Simulation summary

When the initial uptake of MoO2Cl2 after the inhibitor hexafluoroacetylacetone (enol) (100 Pa; a layer with a one-molecule gap in each cell wherever it stays) on bare Mo(110) versus amorphous Si3N4 with 4.3 NH2 and 4.3 NH per nm² (10 Pa precursor partial pressure) is calculated with transition-state theory on optB88-vdW//r2SCAN+rVV10 (no better than guessing on published processes) (remark: r2SCAN+rVV10 missed its lab check on sticking probabilities; first steps on ideal surfaces, not a film's selectivity; one patch of a glass that a learned potential made; the slab has a lower form; this approach missed its lab check on selectivity; uptake on Mo(110) may be too high; uptake on Si3N4 is rough), the log10 of the uptake rate on Mo(110) over that on Si3N4 (250 °C) is 3.8, the log10 of the uptake rate on Mo(110) over that on Si3N4 (400 °C) is 3.9 and the log10 of the uptake rate on Mo(110) over that on Si3N4 (550 °C) is 3.9.